DFT results

| Crystal | System | Functional | Remark | Result | experiment |
|---|---|---|---|---|---|
| gaseous PdOBr | name: bromooxopalladium | ωB97M-V//ωB97X-D3(BJ) | the doublet is spin-contaminated, so the true gap may differ much | electronic energy of the doublet relative to the quartet 0.35 eV | - |
| gaseous CoF(CO)3⁺ | quartet, cation of: tricarbonylfluorocobalt | ωB97X-D3(BJ) | a ground state's spin is unsure | Co-F distance 1.732 Å; Co-C distance (center to ligand) 2.096 Å; C-Co-C angle 109 degrees; C-Co-F angle 110 degrees | - |
| gas-phase dissociative electron attachment e⁻ + Ru(Me-amd)(CO) → Ru(Me-amd)⁻ + CO | Me-amd: N,N'-dimethylacetamidinato | PBE0-D3(BJ)//ωB97X-D3(BJ) | not checked against measurements | thermochemical threshold energy at 0 K 2.23 eV | - |
| amorphous SiO$_{2}$ surface with an OH density of 4.1 nm⁻² | etch step (*O)3SiF + HF(g) → (*O)2SiF2 + *OH (HF breaking the Si-O back bond, with a neighbouring group of the surface as the proton's relay), Si site with initial d(Si–F) = 1.59 Å and d(Si–O) = 1.60, 1.63, 1.63 Å, 1.45 nm² supercell | HSE06-D3(BJ)//r2SCAN+rVV10 | r2SCAN+rVV10 missed its lab check on barriers; one patch of a glass that a learned potential made; one site of one small amorphous model; the reference surface relaxed to a lower form; the surface is metastable, as it has a lower form | activation barrier (from the adsorbed state) 1.76 eV; transition-state energy (relative to the separated reactants) 1.17 eV; reverse barrier 2.55 eV | - |
| gaseous In(OiPr)3 | name: triisopropoxoindium | ωB97M-V//ωB97X-D3(BJ) | not checked against measurements | vertical ionization energy 9.43 eV; adiabatic ionization energy 8.54 eV; adiabatic electron affinity 1.41 eV; anion vertical detachment energy 2.49 eV | - |
| aniline adsorbed on hydroxylated hexagonal La2O3(0001), with 10.0 OH per nm² | non-dissociative adsorption, θ = 0.83 nm⁻² | r2SCAN+rVV10 | one of several forms of this termination; the surface is metastable, as it has a lower form; a bond of the surface opens | deformation energy of the surface 0.45 eV; deformation energy of the adsorbate 0.06 eV; interaction energy of the deformed adsorbate and surface -1.63 eV; nonlocal dispersion term of the adsorption energy -0.47 eV | - |
| amorphous multicomponent oxide with In, Ga and Zn cations in a mole ratio of 1:1:2 | Zn atom (bonded to 4 O at 1.93 to 2.11 Å) (the lower in coupling of 2 such), quenched, defect-free, sample ID 4 | LAK on r2SCAN geometries | such values missed their lab check; a learned potential made the glass | quadrupole coupling C_Q of ⁶⁷Zn -24.8 MHz | - |
| wurtzite gallium(III) nitride | F-P pair ($\mathrm{F_{i}}$–$\mathrm{P_{N}}$), charge +3, atom: F with 3 Ga at 1.93 to 2.21 Å and 1 P at 2.44 Å, part of the defect | HSE06 ΔSCF on r2SCAN geometries | such values missed their lab check, which had only other elements | core-level F 1s binding-energy shift (relative to F on N's site at charge +2) -0.59 eV | - |
| La-doped wurtzite AlN with La on 16.7% of cation sites | (0001) film, biaxial strain ε = +1%, one Al$_{40}$La$_{8}$N$_{48}$ quasirandom cell, lowest-lying unconstrained +P to −P path found, 48 f.u. | HSE06 on r2SCAN+rVV10 geometries | - | computed band gap (at the transition state) 3.34 eV | - |
| amorphous phase of InGaZnO$_{4}$ (3 K/ps quench) | O atom (neighbours Ga at 1.83 Å (which has 5 O), Zn at 2.03 Å (4 O), In at 2.14 Å (6 O), In at 2.25 Å (5 O); 3.19 Å from the defect) at an O vacancy (charge 0; the missing O was bonded to 2 In and 1 Ga; nearest metals Ga at 1.6 Å, In at 1.8 Å, In at 2.4 Å, Ga at 3.3 Å and Zn at 3.4 Å) | r2SCAN with a full core hole | such values missed their lab check; a learned potential made the glass | shift of the onset of the O K-edge absorption (relative to the same atom without the defect) -0.35 eV; shift of the centroid of the O K-edge absorption (relative to the same atom without the defect) 0.16 eV | - |
| Li atom dissolved interstitially in amorphous Na$_{2}$Si$_{2}$O$_{5}$ | E$_{F}$ = E$_{g}$/2 above the VBM | r2SCAN+rVV10 on r2SCAN geometries | not checked against measurements; a learned potential made the glass | most stable charge state 1 e | - |
| gaseous [Sn(OtBu)2]2 | - | PBE0-D3(BJ) | - | dipole moment 0.02 D; HOMO energy -5.94 eV; computed HOMO-LUMO gap 5.09 eV; zero-point energy 1318.3 kJ/mol; standard entropy at 298 K 807 J/(mol K); harmonic wavenumber of the strongest infrared band 1227 cm-1 | - |
| amorphous multicomponent oxide with In, Ga and Zn cations in a mole ratio of 3:1:2 | O atom (of a hydroxyl; neighbours Zn at 2.01 Å (which has 6 O), In at 2.18 Å (5 O), In at 2.36 Å (6 O); H at 0.967 Å; 0.97 Å from the defect) at interstitial H (charge +1; as a hydroxyl; nearest metals Zn at 2.4 Å, In at 2.5 Å, Ga at 2.6 Å, Ga at 2.9 Å and In at 2.9 Å), broadened by 1 eV, energy scale aligned to the experimental peak of ZnO | r2SCAN with a full core hole | such values missed their lab check; a learned potential made the glass; includes a lasting rearrangement of the glass | onset of the O K-edge absorption (where the cross-section reaches 0.25 Mb) 533.30 eV; centroid of the O K-edge absorption (over 528 to 548 eV) 539.26 eV; peak energy of the O K-edge absorption (1st of 2 peaks) 534.7 eV; peak energy of the O K-edge absorption (2nd of 2 peaks) 539.6 eV | - |
| pristine ruthenium (0001) substrate | surface Ru atom (bonded to 9 Ru, and to 2 C of the adsorbate; 0.1 Å above the adsorbate-free surface's top heavy atom) beside intact adsorbed hexafluorobutadiene, coverage = 0.99/nm2 | r2SCAN+rVV10 | - | shortest bond length Ru-Ru 2.68 Å; longest bond length Ru-Ru 2.76 Å; shortest bond length Ru-C (to the adsorbate) 2.07 Å; longest bond length Ru-C (to the adsorbate) 2.14 Å | - |
| CH$_{3}$CCH$_{2}$ adspecies on the Al termination of CuAl$_{2}$(001) (theta phase) | - | RPBE//rev-vdW-DF2 | the same calculation in rev-vdW-DF2 missed its lab check | formation energy (against CH4(g) and H2(g)) 2.84 eV | - |
| amorphous multicomponent oxide with In, Ga and Zn cations in a mole ratio of 4:1:1 | In atom (with a share of the trapped electrons; neighbours O at 2.12, 2.16, 2.22 and 2.35 Å; nearest metal In at 2.86 Å; 1.89 Å from the defect) at an O vacancy (charge 0; the missing O was bonded to 3 In; nearest metals In at 1.5 Å, In at 1.9 Å, In at 2.9 Å, In at 3.5 Å and In at 3.7 Å) | r2SCAN ΔSCF | not checked against measurements; a learned potential made the glass; the structure isn't a minimum in HSE06 | core-level In 3d binding-energy shift (relative to its element's mean in the defect-free film) -0.17 eV | - |
| Cu-for-Hf substitution in a freestanding 1T-phase HfS$_{2}$ monolayer | - | r2SCAN+rVV10 | a lower bound, as the guest's own compounds aren't counted; not checked against measurements | formation energy when neutral (Hf-rich, with Cu from fcc Cu) 7.06 eV; formation energy when neutral (S-rich, with Cu from fcc Cu) 1.86 eV | - |
| In-Zn-O in the amorphous phase (In:Zn at. ratio 1:3) | O atom (bonded to 4 Zn; 3.91 Å from the defect) at interstitial H (charge +1; as a hydroxyl; nearest metals Zn at 2.4 Å, Zn at 2.4 Å, Zn at 2.5 Å, Zn at 2.9 Å and Zn at 2.9 Å) | DFT (r2SCAN) | such values missed their lab check; a learned potential made the glass | quadrupole coupling C_Q of ¹⁷O 2.25 MHz; field-gradient asymmetry η 0.47 | - |
| porous organosilicate glass (SiCOH) with a CH3:Si ratio of 2:3 (Si$_{27}$C$_{18}$O$_{45}$H$_{54}$ model) | reaction Si-O + HCl → Si-Cl + H-O of one molecule with one Si-O bond, avg. over 3 typical bond sites | r2SCAN on r2SCAN+rVV10 geometries | barely checked against measurements; the glass is a bond-switching model; probably about 0.2 eV too low, to judge by coupled cluster on molecules | transition-state energy (relative to the free gas and the empty glass) 1.40 eV; activation barrier (from the molecule's lowest state beside the bond) 1.64 eV | - |
| the reaction AlH(CH3)2Cl* → Al(CH3)2Cl* + H* on Al/Co-terminated CoAl(110) | - | r2SCAN+rVV10//rev-vdW-DF2 | this method puts whole depositions too far uphill; the slab's lower magnetic state isn't used | reaction energy (each species adsorbed separately) -0.29 eV | - |
| AlCl3 adsorbed on hydroxylated monoclinic HfO2(001) with 7.6 × 10¹⁴ bridging OH per cm² | 0.95 intact molecules per nm² | r2SCAN+rVV10 | at best metastable, as a reacted form is lower in r2SCAN+rVV10 | shortest bond from adsorbate Cl to surface Hf 2.89 Å; shortest bond from adsorbate Al to surface O 1.76 Å; shortest hydrogen bond (O-H···Cl, from the surface's H to the acceptor) 2.15 Å; largest change in Al-Cl bond length on adsorption 0.115 Å | - |
| isolated C⁰–Zr⁰ atom pair | head-on approach along the lowest potential curve found, at the stated c.m. energy | scalar-relativistic LDA | not checked against measurements | distance of closest approach (at 1000 eV) 0.3963 Å; distance of closest approach (at 3000 eV) 0.2511 Å | - |
| free-standing 2H-MoS$_{2}$ monolayer with Nb at the S site | - | r2SCAN+rVV10 | a lower bound, as the guest's own compounds aren't counted; not checked against measurements | formation energy when neutral (Mo-rich, with Nb from bcc Nb) 2.78 eV; formation energy when neutral (S-rich, with Nb from bcc Nb) 4.17 eV | - |
| reaction 4/3 CoAl(s) + [CoCl2]2(g) → 10/3 Co(s) + 2/3 [AlCl3]2(g) | - | r2SCAN+rVV10//rev-vdW-DF2 | this method missed its lab check, putting depositions too far uphill | electronic reaction energy -4.08 eV; reaction free energy with each gas at 1 bar (200 °C) -3.56 eV; reaction free energy with each gas at 1 bar (300 °C) -3.46 eV; reaction free energy with each gas at 1 bar (400 °C) -3.36 eV | - |
| (10-14) facet of FeCl$_{2}$ | reaction Fe* + Cl* + H2(g) → FeH* + HCl(g) at a top Fe atom (originally bonded to 5 Cl), 1.50 nm² surface cell | RPBE//r2SCAN+rVV10 | not checked against measurements; a structure isn't fully relaxed; its electronic state is in doubt | reaction energy of the ligand's uptake 1.02 eV | - |
| bare W(110) | surface W atom (bonded to 10 W, and to S of the adsorbate; level with the adsorbate-free surface's top heavy atom) beside intact adsorbed thiophene, coverage 0.88 per nm² | r2SCAN on r2SCAN+rVV10 geometries | at best metastable, as a reacted form is lower | Bader charge of W (ground state) 0.15 e; Bader charge of W (with the core hole, counting its charge) -0.44 e | - |
| SiHI$_{2}$ adsorption on Ru/Si-terminated CsCl-type RuSi(110) | - | rev-vdW-DF2 | - | shortest bond from adsorbate I to surface Ru 2.82 Å; shortest bond from adsorbate Si to surface Ru 2.32 Å; longest I-Si bond length within the adsorbate 2.71 Å; Si-H bond length within the adsorbate 1.50 Å | - |
| zinc-blende gallium antimonide | - | HSE06 (partly with r2SCAN force constants) + Boltzmann transport (3- and 4-phonon and isotope scattering) | only informally compared with measurements | lattice thermal conductivity at 200 K 66.5 W/(m K); lattice thermal conductivity at 300 K 40.8 W/(m K); lattice thermal conductivity at 400 K 29.1 W/(m K); lattice thermal conductivity at 600 K 17.7 W/(m K) | thermal conductivity 0.35 W/(cm K) (zincblende, 300 K) |
| DB_Si (Ge2Si back-bond configuration) near the Si$_{0.75}$Ge$_{0.25}$(001)/SiO$_{2}$/HfO$_{2}$ interface (Si$_{0.75}$Ge$_{0.25}$ at the in-plane lattice constant of Si) | 0.6 Å into the Si0.75Ge0.25 from interface 4, the lower (001) face of Si0.75Ge0.25 against SiO2, total charge -1, reaction: Si-H + H in a bond of the channel → bare Si + H2 | hybrid DFT (HSE06) | one path at one site in one model; the bonds that change differ from those named; this method missed its lab check | forward barrier 1.07 eV; reverse barrier 0.38 eV; reaction energy (final less initial state) 0.69 eV | - |
| gaseous PH2(NMe2) | name: (dimethylamino)phosphine | binary-encounter-Bethe (BEB) theory on Hartree-Fock orbitals with an ωB97M-V threshold | not checked against measurements | peak total electron-impact ionization cross section 11.9 Å²; electron energy at the peak of the ionization cross section 71 eV | - |
| Si$_{0.5}$Ge$_{0.5}$(100)-(2×1), with one Cl on each dimer atom | etch step (*Si)SiCl3 + HCl(g) → *SiH + SiCl4(g) (HCl breaking the last Si-Si back bond; once the site has reacted with 2 HCl), 1.22 nm² surface cell | r2SCAN+rVV10 | includes the strain of a crowded layer; one random arrangement of the alloy | length of the new Si-H bond in the product 1.48 Å | - |
| gaseous NbF2Cl2 | name: dichlorodifluoroniobium | r2SCAN-D4//ωB97X-D3(BJ) | not checked against measurements | vertical ionization energy 8.12 eV; adiabatic ionization energy 7.81 eV; vertical electron affinity 1.11 eV | - |